DFT results

According to r²SCAN+rVV10, ordered Y2BiTe0.5Se0.5 (P2/m) has a L* value of 63, an a* (CIELAB colour) of 1, a yellowness (b*) of -6 and a CIE 1976 a,b chroma of 6.